amorphous organosilicate dielectric (SiCOH) containing one -CH3 group per silicon atom (simulated as Si<sub>22</sub>C<sub>22</sub>O<sub>33</sub>H<sub>66</sub>), one CO2 molecule by r2SCAN on r2SCAN+rVV10 geometries (remark: not checked against measurements; the glass is a bond-switching model) → median lowest-site insertion energy E<sub>ins</sub> (5 cells, free-gas reference, negative = bound) -0.12 eV
amorphous 2:1:1 indium-gallium-zinc oxide, O atom (bonded to 1 In, 1 Ga and 1 Zn; to 2 In, 1 Ga and 1 Zn without the defect; 2.76 Å from the defect) at interstitial H (charge -1; as H on metal; nearest metals In at 1.8 Å, Zn at 2.0 Å, In at 2.8 Å, In at 2.9 Å and Ga at 2.9 Å) by r2SCAN (remark: not checked against measurements; a learned potential made the glass; usually not the lowest form at this charge; without the cell's charged background, about 0.2 eV higher per unit of positive charge; with the core hole its sign may differ) → O 1s BE shift (initial state only) vs. mean O BE of the defect-free film -0.14 eV, defect-induced initial-state shift in the O 1s binding energy of the same atom -0.37 eV
niobium in #229, interstitial carbon diffusion by r2SCAN+rVV10 on rescaled r2SCAN geometries (remark: the same calculation in r2SCAN missed its lab check on diffusivities) → migration energy for three-dimensional diffusion excluding zero-point energy 1.39 eV, E<sub>m</sub> for 3D diffusion (incl. r2SCAN ZPE) 1.36 eV
substitutional Cl on the O site in amorphous In-Zn-O (In:Zn = 2:1), at an O site originally bonded to In at 2.13 Å, In at 2.17 Å, In at 2.18 Å, In at 2.24 Å by HSE06 (relaxed in HSE06) (remark: a learned potential made the glass; not checked against measurements; one site in one model; the glass itself moved as HSE06 relaxed it) → O vacancy filling energy relative to ½Cl<sub>2</sub> (q = +2 empty, q = +1 filled, E<sub>F</sub> at the CBM, negative if exothermic) -0.35 eV
LiNbO3-type lithium tantalate, phosphorus interstitial by DD-RSH-CAM (remark: a lower state may be missing; this method missed its lab check) → transition level (+3/-1) above E<sub>v</sub> 5.15 eV, transition level (+3/-1) below E<sub>c</sub> 1.47 eV, transition level (-1/-3) above E<sub>v</sub> 5.55 eV, transition level (-1/-3) below E<sub>c</sub> 1.07 eV
bare Pt(111), HfCl4 adsorbed on a full inhibitor layer of acetic acid (bound by AcOH → C2H3O2* + ½ H2; 7.2 per nm²), less one molecule per cell,, 1.67 nm² cell, gas at 10 Pa by transition-state theory on optB88-vdW//r2SCAN+rVV10 (remark: not checked against measurements; with estimated vibrations) → base-10 logarithm of the equilibrium fractional coverage of the intact adsorbate at 250 °C, without reactions -3.4
amorphous 1:2:1 indium-gallium-zinc oxide, In atom (neighbours O at 2.06, 2.09, 2.17, 2.19 and 2.24 Å; nearest metal Ga at 2.71 Å; 4.98 Å from the defect) at an O vacancy (charge +1; the missing O was bonded to 1 Ga and 3 Zn; nearest metals Zn at 1.8 Å, Zn at 1.8 Å, Zn at 2.1 Å, Ga at 2.7 Å and In at 3.5 Å) by LAK on r2SCAN geometries (remark: not checked against measurements; a learned potential made the glass; it may ionize in a larger cell; the isotropic part lacks core polarization; this form is never the stable one in HSE06) → A<sub>iso</sub>(¹¹⁵In) 120 MHz, smallest-magnitude eigenvalue of the In-115 hyperfine matrix 118 MHz, A<sub>mid</sub>(¹¹⁵In) (hyperfine principal value of intermediate magnitude) 118 MHz, principal value of A(¹¹⁵In) with the largest magnitude 123 MHz
ruthenium aluminide in #221, freestanding 0.21-nm-thick (110)-oriented thin film, 1 atomic layer by r2SCAN (remark: magnetic here, unlike the bulk, perhaps spuriously) → DOS at E<sub>F</sub> 0.616 states/(eV atom)
amorphous SiOCN with 11 at.% H (Si<sub>40</sub>O<sub>40</sub>N<sub>18</sub>C<sub>10</sub>H<sub>14</sub> model), reaction Si-N + H2 → Si-H + H-N of one molecule with one Si-N bond, lowest found in a search over such bonds by r2SCAN on r2SCAN+rVV10 geometries (remark: the same calculation in r2SCAN+rVV10 missed its lab check on reaction energies; the glass is a bond-switching model) → ΔE<sub>r</sub> with respect to the isolated gas molecule and the empty glass host (exothermic if < 0) -0.17 eV
Al-terminated Al<sub>3</sub>Ta(110) with an adlayer of F atoms, 1.4 nm² cell by rev-vdW-DF2 (remark: the surface itself rearranges; at best metastable in rev-vdW-DF2; lies above a mixture of thinner and denser layers in rev-vdW-DF2; may be far too high, as forms that rebuild the surface were set aside) → WF at 17.2 per nm² 4.81 eV, mean net charge per adsorbate from Bader analysis, coverage 17.2 per nm² -0.92 e
normal spinel magnesium aluminate, chromium atom occupying a magnesium lattice site by DD-RSH-CAM (remark: this method missed its lab check on levels) → emission bandwidth at 300 K for hole capture by a center of charge 0 0.87 eV
the gas-phase reaction Al(acac)I2 → AlI2 + acac, acac: acetylacetonate by RPBE//PBE0-D3(BJ) (remark: not checked against measurements) → molar enthalpy of reaction at 298 K 471.3 kJ/mol
vanadium–cesium neutral-atom pair in isolation, lowest electronic state found, head-on collision, by centre-of-mass energy by scalar-relativistic CCSD(T) (remark: not checked against measurements) → r<sub>min</sub> at 100 eV 1.143 angstrom, r<sub>min</sub> at 300 eV 0.876 angstrom, r<sub>min</sub> at 1000 eV 0.618 angstrom, r<sub>min</sub> at 3000 eV 0.4374 angstrom
one Rh atom on suspended single-layer 1H-MoS<sub>2</sub> with a vacancy cluster of one Mo plus its six nearest-neighbour S atoms, where it lands, in a periodic sheet of 74 atoms by HSE06+rVV10 on r2SCAN+rVV10 geometries → E<sub>HOMO</sub> − E<sub>vac</sub> (atom side) -6.07 eV, energy of the lowest unoccupied state referenced to the atom-side vacuum level -5.51 eV
clean Ru(0001), H2 adsorbed on a full inhibitor layer of (dimethylamino)trimethylsilane (bound by SiMe3(NMe2) → SiC5H14N* + ½ H2; 1.9 per nm²), 1.57 nm² cell, gas at 10 Pa by transition-state theory on optB88-vdW//r2SCAN+rVV10 (remark: r2SCAN+rVV10 missed its lab check on layers' densities and losses; includes a rearrangement of the surface; the adsorbed molecule has a nearly broken bond) → base-10 logarithm of the equilibrium fractional coverage of the intact adsorbate at 250 °C, without reactions -9.0
hydroxylated m-HfO<sub>2</sub>(-111) with terminal and bridging OH coverages of 2.3 and 2.3 nm⁻², Ta atom (in Cl4Ta; bonded to 4 Cl, and to 2 O of the surface) of the adsorbed product of the step O-H* + TaCl5 → O-TaCl4* + HCl, coverage 0.76 per nm² by PBEsol ΔSCF on r2SCAN+rVV10 geometries (remark: not checked against measurements; the product may have lower forms; less sure for a transition metal in a compound) → tantalum 4f7/2 core-electron binding energy shift (ΔCEBE) from Ta bonded to 5 Cl in gaseous TaCl<sub>5</sub> -2.30 eV
wurtzite gallium nitride in #186, vacant gallium site, net spin 1 μB at charge -2 and 0 μB at charge -3 by HISS (remark: such values missed their lab check) → 0 K emission peak width (FWHM) for capture of a CBM electron by the -2 charge state 0.46 eV, emission bandwidth at 0 K for hole capture by a center of charge -3 0.44 eV
gaseous Ni(vtms)(CO)2, name: dicarbonyl(vinyltrimethylsilane)nickel by binary-encounter-Bethe (BEB) theory on Hartree-Fock orbitals with an ωB97M-V threshold (remark: not checked against measurements; its ionization threshold is unsure; Hartree-Fock's electronic state may differ from DFT's) → maximum total electron ionization cross section σ<sub>max</sub> 23.6 Å², position of the maximum in the electron ionisation cross-section 87 eV
bare wz-ZnO(10-10), reaction ZnCl2* + THF(g) → ZnCl2(THF)* at a top Zn atom (originally bonded to 3 O), 1.34 nm² cell by r2SCAN+rVV10 (remark: not checked against measurements; a state may be metastable) → reaction energy of ligand uptake -1.01 eV
tantalum disilicide in #180 by PBEsol on rescaled r2SCAN geometries → E<sub>form</sub> -0.58 eV atom⁻¹; vs observed: formation enthalpy = -28.466 kcal/mol (298 K)
gas-phase reaction Pt(OAc)2 → Pt(OAc) + OAc by a collision-limit estimate on ωB97M-V//PBE0-D3(BJ) (remark: not checked against measurements) → log10 of the upper limit to the high-pressure-limit rate constant (s⁻¹) at 200 °C -28.9, log10 of the upper limit to the high-pressure-limit rate constant (s⁻¹) at 300 °C -20.2, log10 of the upper limit to the high-pressure-limit rate constant (s⁻¹) at 400 °C -14.0
reaction of the SiO<sub>2</sub> model cluster Si(OH)F<sub>2</sub>-OSi(OH)<sub>3</sub> with HF<sub>2</sub>⁻ and NH<sub>4</sub>⁺ in water that breaks the Si–O bond, 3 further explicit waters, etchant at 1 mol/L, its parts already together, associative path by B3LYP-D4/C-PCM (remark: this method missed its lab check) → Gibbs free energy rise ΔG (25 °C, between the two barrier-defining points of ωB97M-V) 39.7 kJ/mol
underdense amorphous InGaZnO<sub>4</sub> of density 4.75 g/cm³, In atom (bonded to 5 O and 1 H; to 5 O without the defect; 2.04 Å from the defect) at an O vacancy holding one H (charge -1; as H on metal; the missing O was bonded to 2 In and 1 Ga; nearest metals Ga at 1.9 Å, In at 2.0 Å, In at 2.2 Å, Zn at 3.3 Å and Zn at 3.4 Å) by HSE06 on r2SCAN geometries (remark: such values missed their lab check, which had only other elements; a learned potential made the glass; the structure isn't a minimum in HSE06; metals trap two of the electrons, and in HSE06 such forms are almost never as stable as charge +1; the sign means little, as η is near 1) → ¹¹⁵In quadrupole coupling C_Q (eQV_zz/h) 191 MHz
hydroxylated α-cristobalite SiO<sub>2</sub>(101) with 4.9 single silanols per nm², reaction O-Hf(NEt2)3* → O-HfH(NEt2)2* + EtN=CHMe (β-hydride elimination; following O-H* + Hf(NEt2)4 → O-Hf(NEt2)3* + HNEt2; the grafted Hf is bonded to one O and one OH of the surface), 1.63 nm² cell by r2SCAN+rVV10 → E<sub>ZPE</sub>(TS) − E<sub>ZPE</sub>(initial state) -0.15 eV